First-principles data

At the r2SCAN on HSE06 geometries level, an interstitial molybdenum atom (Mo_i) in diamond cubic elemental silicon in Fd-3m (charge +1, spin 1/2, about C3v symmetry, nucleus: Si with 4 Si at 2.34 to 2.39 Å and 1 Mo at 2.49 Å, 2.49 Å from the atom with the most spin) (remark: sensitive to the k-mesh; rough, as it's sensitive to the k-mesh; the isotropic part lacks core polarization) shows a ²⁹Si a_iso of 35.0 MHz and a ²⁹Si dipolar hyperfine coupling T (A∥ = a_iso + 2T) of -1.51 MHz.